| Compound | Case | Method | Remark | Result |
|---|---|---|---|---|
| TiN-on-TiN(100) thermal ALD (N/Ti-terminated starting surface, TiCl4 pulse then (CH3)2NNH2 pulse) | doses: 10 Pa for 2 s then 100 Pa for 10 s, with 5 s purges | a mean-field microkinetic model on r²SCAN+rVV10//rev-vdW-DF2 (worse than guessing on published processes) | this model missed its lab check; the model lacks some of a nitride's states, so a lack of growth may be false; no growth of TiN; that may be false, as this functional puts deposition too far uphill | net growth per cycle (GPC) of N at 400 °C 0.00 atoms/nm²; net growth per cycle (GPC) of Ti at 400 °C 0.00 atoms/nm² |
| thermal ALD of TaN from Ta(CH3)3Cl2 followed by (CH3)3CNH2 on the N-terminated ε-TaN(10-11) surface | doses: 10 Pa for 2 s then 100 Pa for 10 s, with 5 s purges | a mean-field microkinetic model on r²SCAN+rVV10//rev-vdW-DF2 (worse than guessing on published processes) | this model missed its lab check; the model lacks some of a nitride's states, so a lack of growth may be false; growth from the precursor alone may be false; the model has no sink for the precursor's carbon, so any that stays limits growth; no growth of TaN, with solid C favoured; that may be false, as this functional puts deposition too far uphill | net growth per cycle (GPC) of N at 400 °C 0.00 atoms/nm²; net growth per cycle (GPC) of Ta at 400 °C 0.00 atoms/nm² |